1. Sr hopping along O-Si⁴⁺-O in amorphous SiO2, model A (around 110: Si-O-Si 150° and 144°) at +2.0% strain: r2SCAN (CP2K, on a learned potential's structure) defect formation energy E_form, taking the atom in crystalline silicon as the reference -1.49 eV
2. B hopping along O-Si⁴⁺-O in amorphous SiO2, model B (around 1: Si-O-Si 117° and 130°): HSE06 (CP2K, on relaxed structures, cutoff ry: 1200, force limit: 0.015) defect formation energy E_form, taking the atom in crystalline silicon as the reference 3.07 eV
3. Si hopping along O-Si⁴⁺-O at a rough Si(001)/SiO2 interface (around 22: Si-O-Si 145° and 130°): r2SCAN (CP2K, relaxed, arrangements: 3) defect formation energy E_form, taking the atom in crystalline silicon as the reference 4.58 eV
4. phosphorus migration at a rough Si(001)/SiO₂ interface via the Si²⁺–NH–Si⁴⁺ path, with NH substituted for O (across 6, ∠Si–O–Si = 132°): HSE06 hybrid DFT defect formation energy E_form, taking the atom in crystalline silicon as the reference 1.91 eV, net energy change on hopping 0.550 eV, energy barrier for the hop 1.68 eV
5. O hopping along Si⁰-Si²⁺-O at a Si(001)/SiO2 interface, model A (entry 20: Si-Si 2.36 Å, Si-O-Si 139°): HSE06 hybrid DFT defect formation energy E_form, taking the atom in crystalline silicon as the reference -0.96 eV
6. Ga hopping along Si⁴⁺-O-Si⁴⁺ in amorphous SiO2 with an oxygen vacancy (across 47: Si-O-Si 167°): HSE06 hybrid DFT defect formation energy E_form, taking the atom in crystalline silicon as the reference 2.67 eV, net energy change on hopping -0.140 eV, energy barrier for the hop 0.0200 eV
7. Ge migration along the O–Si⁴⁺–O path in a-SiO₂ containing an oxygen vacancy (around site 9, Si–O–Si angles 118° and 126°): HSE06 hybrid DFT defect formation energy E_form, taking the atom in crystalline silicon as the reference 6.75 eV, net energy change on hopping -1.31 eV, energy barrier for the hop 0 eV
8. single As atom moving along the O–Si⁴⁺–O linkage around site 20 (θ(Si–O–Si) = 138°, 147°) at the model B Si(111)–SiO₂ interface: HSE06 hybrid DFT defect formation energy E_form, taking the atom in crystalline silicon as the reference 3.05 eV
9. Sb hopping along Si⁰-Si¹⁺-O at a Si(001)/SiO2 interface, model B (entry 66: Si-Si 2.44 Å, Si-O-Si 167°): r2SCAN (CP2K, relaxed, arrangements: 3, basis: TZVP, cutoff ry: 1200, force limit: 0.025, spin orbit: False) defect formation energy E_form, taking the atom in crystalline silicon as the reference 1.33 eV